Simulation summary

La₂CoNiSe₆ (space group R3̄), [11̄00], [0001] shear strain component = +4.5% by DFT-PBE → density of states within about 0.2 eV of the Fermi level 0.599 states/eV per atom, spin polarisation near the Fermi level -13.13 %, largest spin moment on one atom 0.361 μB, energy relative to the unstrained cell 2.156 meV/atom, shear stress 0.716 GPa
TiS₂ (space group P3̄m1), +1.2% (0001) biaxial strain by PBE+D3(BJ) (remark: doubtful) → density of states within about 0.2 eV of the Fermi level 0.162 states/eV per atom
HgSnGeO (space group R3m) by RPBE → density of states within about 0.2 eV of the Fermi level 0.155 states/eV per atom, mean Fermi velocity 4.284 10⁵ m/s
GeTiCSn (space group Pmm2) by r2SCAN+rVV10 → density of states within about 0.2 eV of the Fermi level 0.554 states/eV per atom, mean Fermi velocity 4.006 10⁵ m/s
Hf2TiN3 (space group I4/mmm) by DFT-r2SCAN (remark: doubtful) → density of states within about 0.2 eV of the Fermi level 0.328 states/eV per atom
WVN₂ (space group P3m1) by PW91 → density of states within about 0.2 eV of the Fermi level 0.829 states/eV per atom
FeB-type TiSi (space group Pnma), +1.5% biaxial strain in the (001) plane by DFT-PBE → density of states within about 0.2 eV of the Fermi level 0.317 states/eV per atom, energy relative to the unstrained cell 5.449 meV/atom, mean in-plane stress, positive in tension 4.420 GPa
Co2NiAgAl4 (space group Pmmm), -1.5% uniaxial strain along [100], other dimensions held by DFT-PBEsol → density of states within about 0.2 eV of the Fermi level 0.439 states/eV per atom, spin polarisation near the Fermi level 4.88 %, largest spin moment on one atom 0.454 μB, energy relative to the unstrained cell 2.229 meV/atom, uniaxial stress, positive in tension -3.645 GPa
SrCu2O3 (space group Cmmm), -1% biaxial strain in the (001) plane by DFT-PBE → density of states within about 0.2 eV of the Fermi level 0.312 states/eV per atom, energy relative to the unstrained cell 3.986 meV/atom
HfZrBi2Br2, sheet, +1.5% biaxial strain in its plane by rVV10 → density of states within about 0.2 eV of the Fermi level 0.523 states/eV per atom
NbN (space group P6₃mc), P = 6 GPa by DFT-PBE → density of states within about 0.2 eV of the Fermi level 0.299 states/eV per atom, mean Fermi velocity 3.300 10⁵ m/s
Ag₄CuAl₅ (space group P6̄m2) by DFT (LDA) → density of states within about 0.2 eV of the Fermi level 0.225 states/eV per atom
SnReS₄ (space group P3m1) by rev-vdW-DF2 → density of states within about 0.2 eV of the Fermi level 0.435 states/eV per atom, spin polarisation near the Fermi level 71.73 %, largest spin moment on one atom 0.769 μB
CoNi2Cu (space group P2/m), -2.4% uniaxial strain along [010] by DFT-PBEsol → density of states within about 0.2 eV of the Fermi level 1.292 states/eV per atom, mean Fermi velocity 2.428 10⁵ m/s, spin polarisation near the Fermi level -70.67 %, largest spin moment on one atom 1.622 μB, energy relative to the unstrained cell 6.065 meV/atom, uniaxial stress, positive in tension -7.816 GPa
NbSnS2Se2 (space group Cm), +3.6% shear strain between [010] and [100] by DFT (LDA) → density of states within about 0.2 eV of the Fermi level 0.341 states/eV per atom, energy relative to the unstrained cell 1.968 meV/atom, shear stress 1.027 GPa
ThRu₃Si₂ (space group P6/mmm), +3% (112̄0) biaxial strain by DFT (LDA) → density of states within about 0.2 eV of the Fermi level 0.739 states/eV per atom